First-principles data

According to r²SCAN+rVV10 shifted to the HSE06 gap, GaTl2NaI4 [P2/m, no. 10] has a calculated onset energy in excess of the band gap E_g of 0.27 eV, a direct-transition absorption onset at α = 10 × 10⁴ cm⁻¹ of 3.23 eV, a direct absorption coefficient at 589 nm of 0.00 per μm and an ideal solar cell efficiency η (thickness L = 0.5 μm, direct absorption) of 12.7 %.